Sn4AuNi2 (R-3m) (single-crystalline, (10-10) top surface, I ∥ [-12-10], specularity parameter p = 0 at all surfaces) was studied in r²SCAN + a Boltzmann size-effect model (remark: not checked against measurements; its bulk resistivity comes from a calculation that missed its lab check), where its electrical resistivity at T = 295 K for a square cross-section interconnect line with 5 nm width equals 29.6 uOhm cm, its electrical resistivity at T = 295 K for a square cross-section interconnect line with 10 nm width equals 18.6 uOhm cm and its electrical resistivity at T = 295 K for a square cross-section interconnect line with 20 nm width equals 13.1 uOhm cm.
LiRh3 (Imm2) ((010) top surface, current along [100], single crystal with fully diffuse surfaces) was studied in r²SCAN + a Boltzmann size-effect model (remark: not checked against measurements; its bulk resistivity comes from a calculation that missed its lab check), where its electrical resistivity at T = 295 K for a square cross-section interconnect line with 5 nm width equals 11.9 uOhm cm, its electrical resistivity at T = 295 K for a square cross-section interconnect line with 10 nm width equals 9.76 uOhm cm and its electrical resistivity at T = 295 K for a square cross-section interconnect line with 20 nm width equals 8.60 uOhm cm.
monoclinic cobalt monogermanide (single-crystalline, (010) top surface, I ∥ [001], specularity parameter p = 0 at all surfaces) was studied in r²SCAN + a Boltzmann size-effect model (remark: not checked against measurements; its bulk resistivity comes from a calculation that missed its lab check), where its electrical resistivity at T = 295 K for a square cross-section interconnect line with 5 nm width equals 71.3 uOhm cm, its electrical resistivity at T = 295 K for a square cross-section interconnect line with 10 nm width equals 55.4 uOhm cm and its electrical resistivity at T = 295 K for a square cross-section interconnect line with 20 nm width equals 46.4 uOhm cm.
Within r²SCAN + a Boltzmann size-effect model, Ag2Ca (Imma) (single-crystalline, (001) top surface, I ∥ [100], specularity parameter p = 0 at all surfaces) (remark: not checked against measurements; its bulk resistivity comes from a calculation that missed its lab check) is found to have an electrical resistivity at T = 295 K for a square cross-section interconnect line with 5 nm width of 23.6 uOhm cm, an electrical resistivity at T = 295 K for a square cross-section interconnect line with 10 nm width of 14.8 uOhm cm and an electrical resistivity at T = 295 K for a square cross-section interconnect line with 20 nm width of 10.2 uOhm cm.